Computed values

Formula & Symmetry & Method & Result \\
\hline
chromium aluminum carbide MAX phase & - & r²SCAN & E$_f$ -0.1 eV atom⁻¹ \\
La$_3$CuO$_6$ & P2/m & r2SCAN+U & theoretical density 6.43 g/cm^3; formation energy ΔE$_{cp}$ relative to the most competing phases 8 meV per atom \\